Simulation summary

Formula & System & Theory & Remark & Result \\
\hline
Si(100)-(2×1), with one H on each dimer atom & band of the rock of CH3 bonded to N (the 2nd highest in wavenumber of 3 such; 2 modes per cell) at the reacting site after the step Si-H* + HfCp(NMe2)3 → Si-Hf(C5H5)(NMe2)2* + HNMe2, 1.2 nm² cell & GGA-PBEsol & not checked against measurements; the product may have lower forms; rough, from few k-points & I$_{IR}$ per cell (in-plane, x + y) 0.8 km/mol \\
α-cristobalite SiO2(101) with 4.9 single silanols per nm² & band of the bend of OH bonded to Si (the highest in wavenumber of 3 such; one mode per cell) at the reacting site after the step O-H* + Hf(OMe)4 → O-Hf(OMe)3* + MeOH, 1.6 nm² cell & GGA-PBEsol & not checked against measurements; the product may have lower forms & out-of-plane IR intensity per cell 3.6 km/mol \\